Computed values

With HSE06, we obtain for a P vacancy near the Al2O3/InP(001) (In-terminated) interface (1.9 Å into the InP from interface 2, the lower cation-terminated (001) face of InP against Al2O3, at a site bonded to 4 In) (remark: one site in one model; the defect moves or rebonds away from this site; this method missed its lab check) an isotropic In-115 hyperfine coupling constant of the atom with the largest spin density, charge state +2 of 6344.6 MHz. With PBEsol, we obtain for the band of the wag of NH2 bonded to Si (4 modes per cell) on Si(100)-(2×1), with one NH2 and one H on each dimer, and every NH2 on the same side of the row (1.2 nm² cell) a harmonic band position averaged over modes with intensities as weights of 521 cm⁻¹. Calculations on the (V_As–Si_Ga) defect complex in CuAu-I ordered InGaAs2 (P-4m2) (In and Ga in alternate (001) planes (the real alloy is mostly random), charge 0, Cs symmetry, atom: the defect's Si, with 3 As as neighbours) with r2SCAN yield a largest principal self-force constant with all other atoms frozen of 7.22 eV/Å², an on-site IFC (intermediate axis, other atoms fixed) of 6.72 eV/Å² and a minimum principal value of the onsite force-constant tensor Φii (all other atoms clamped) of 6.30 eV/Å². Calculations on an ordered monolayer of the phosphonic acid C12H27O3P (R-PO(OH)2 → RPO3H* + ½ H2, R = dodecyl) on adsorbate-free Ru(0001) surface (surface density 3.17 molecules per nm², 1 in each cell) with rev-vdW-DF2 (remark: this kind of calculation missed its lab check; such tilts were far too large) yield an off-normal tilt of the molecular chains of 53 °. Calculations on an S atom (in ClHSSb; bonded to H and Sb; accepting an H bond from O) of the adsorbed product of the step O-SbCl2* + H2S → O-SbCl(SH)* + HCl (earlier: SbCl3 binds at O-H and loses Cl as HCl) on α-cristobalite SiO2(101) with 4.9 Q³ silanols/nm² (θ = 0.61 nm⁻²) with HSE06 ΔSCF on r2SCAN+rVV10 geometries (remark: its lab check passed, but had no case like this; the product may have lower forms; less sure, as electrons probably drifted into a level that the hole pulls down) yield a S 2p3/2 binding energy (referenced to the vacuum level of the adsorbate-free surface, calibrated to one measured line) of 168.60 eV. Calculations on an O atom (bonded to 1 In, 1 Ga and 1 Zn; 3.04 Å from the defect) at an O vacancy (charge +2; the missing O was bonded to 2 In and 1 Ga; nearest metals In at 2.3 Å, In at 2.3 Å, Ga at 3.2 Å, Ga at 3.3 Å and Ga at 3.3 Å) in amorphous indium gallium zinc oxide with an atomic ratio of In:Ga:Zn = 1:1:2 with r2SCAN (remark: not checked against measurements; a learned potential made the glass; includes a lasting rearrangement of the glass; without the cell's charged background, about 0.2 eV higher per unit of positive charge; with the core hole its sign may differ) yield an initial-state O 1s core-level shift (CLS) from the mean O binding energy in the defect-free film of 0.33 eV and an initial-state O 1s core-level shift (CLS) from the same atom's binding energy in the pristine structure of 0.55 eV. With HSE06, we obtain for N on O's site next to Zr on Al's site in α-Al2O3 (R-3c) (charge +1, spin 1/2, about C1 symmetry, nucleus: Zr with 5 O at 1.97 to 2.17 Å and 1 N at 2.18 Å, part of the defect, 2.18 Å from the atom with the most spin) a f-orbital spin population in the atom's PAW sphere of 0.002 electrons. With DD-RSH-CAM, we obtain for Re_Al in zincblende aluminium phosphide (F-43m) a nearest-neighbour distance dNN of Re (neighbour: P), charge +2 of 2.31 angstrom, an off-center displacement of Re (charge state +2) of 0.06 angstrom, a nearest-neighbour distance dNN of Re (neighbour: P), charge +1 of 2.30 angstrom, an off-center displacement of Re (charge state +1) of 0.04 angstrom, a nearest-neighbour distance dNN of Re (neighbour: P), charge 0 of 2.31 angstrom and an off-center displacement of Re (charge state 0) of 0.01 angstrom. With PBEsol on HSE06 geometries, we obtain for the (S_O–S_O) defect complex in monoclinic hafnium dioxide (charge +1, spin 1/2, on the O site with 3 Hf at a mean 2.08 Å and the O site with 3 Hf at a mean 2.08 Å, about C1 symmetry, nucleus: O with 4 Hf at 2.17 to 2.24 Å, 2.78 Å from the atom with the most spin) (remark: this charge is never the stable one) a ¹⁷O A_iso of -17.1 MHz, an axial component of the ¹⁷O hyperfine tensor, (A∥ − A_iso)/2 of -5.46 MHz and a site spin magnetisation (Voronoi-cell integration) of 0.039 electrons. Calculations on an O atom (neighbours Ga at 1.86 Å (which has 4 O), Ga at 1.95 Å (5 O), In at 2.13 Å (6 O)) in In-Ga-O in the amorphous phase (In:Ga at. ratio 1:2) (pristine, quenched model 3, 1 eV broadening, energies calibrated against the measured ZnO peak) with LAK with a full core hole on r2SCAN geometries (remark: such values missed their lab check; a learned potential made the glass) yield an O K-edge XAS peak position (5th of 5 peaks) of 546.5 eV. Calculations on Mn_i in 3C-carborundum (F-43m) (q = +1, without phonon-carrier scattering) with HSE06 (partly with r2SCAN force constants) + T-matrix and Boltzmann transport (remark: the same calculation in r2SCAN missed its lab check on dopants that give free carriers; the defect's scattering is probably a little low; may not be converged in the phonon mesh) yield a lattice contribution to the thermal conductivity at room temperature with 1 × 10¹⁷ defects per cm³ of 540 W/m·K, a κph (T = 300 K, n_def = 1 × 10¹⁸ cm⁻³) of 532 W/m·K, a κ_lat(300 K) at a defect concentration of 1×10¹⁹ cm⁻³ of 469 W/m·K, a kph (300 K, defect conc. 1e20 cm⁻³) of 272 W/m·K and a phonon thermal conductivity at room temperature and a defect density of 1 × 10²¹ cm⁻³ of 105 W/m·K. With HSE06 on r2SCAN geometries, we obtain for a Ga atom (bonded to 4 O; 3.63 Å from the defect) at interstitial H (charge -1; as H on metal; nearest metals Zn at 1.8 Å, Ga at 1.8 Å, Zn at 2.2 Å, Zn at 2.5 Å and Zn at 2.7 Å) in amorphous indium gallium zinc oxide with an atomic ratio of In:Ga:Zn = 1:1:4 (remark: such values missed their lab check; a learned potential made the glass; usually not the lowest form at this charge; the sign means little, as η is near 1) a C_Q(⁷¹Ga) of -11.9 MHz.